[HSE06] Ba₃Lu₄O₉ (space group No. 146), Ba 3d5/2 core level: binding energy with respect to the top of the valence band = 773.65 eV